Calculated properties

Cs2K2AuCl3 in P4/mmm, No. 123 / DFT-LDA / isotropic aggregate V_P 2.784 km s⁻¹ / v_t (polycrystal) 1.439 km s⁻¹ / θ_D from elastic constants 146.7 K